Computed values

At the DFT-r2SCAN level, monoclinic Zn₂(BO₃)(OH) [P2₁] (remark: signs depend on the cell's orientation) shows a piezoelectric strain coefficient d14 of 10.9 pC/N, a piezoelectric strain coefficient d16 of -8.1 pC/N, a piezoelectric strain coefficient d21 of 1.5 pC/N, a piezoelectric strain coefficient d22 of -6.0 pC/N, a piezoelectric strain coefficient d23 of -8.7 pC/N and a piezoelectric strain coefficient d25 of 10.2 pC/N. According to DFT-r2SCAN, orthorhombic Mg₂SiO₄ [Cmc2₁] (remark: signs depend on the cell's orientation) has a piezoelectric strain coefficient d15 of 8.2 pC/N, a piezoelectric strain coefficient d24 of 3.6 pC/N, a piezoelectric strain coefficient d31 of 1.3 pC/N, a piezoelectric strain coefficient d32 of 5.7 pC/N and a piezoelectric strain coefficient d33 of -2.5 pC/N. At the DFT-r2SCAN level, tetragonal Zr₃Ni₄Bi₄ [I4̄2m] (remark: signs depend on the cell's orientation) shows a piezoelectric strain coefficient d14 of -3.0 pC/N and a piezoelectric strain coefficient d36 of -2.5 pC/N. At the r2SCAN and HSE06 level, triclinic Ba₃NbO₆ [P1] (remark: signs depend on the cell's orientation) shows a piezoelectric strain coefficient d21 of 3.6 pC/N, a piezoelectric strain coefficient d22 of -10.7 pC/N, a piezoelectric strain coefficient d23 of 5.0 pC/N, a piezoelectric strain coefficient d24 of -9.8 pC/N, a piezoelectric strain coefficient d25 of -1.3 pC/N and a piezoelectric strain coefficient d26 of -1.4 pC/N.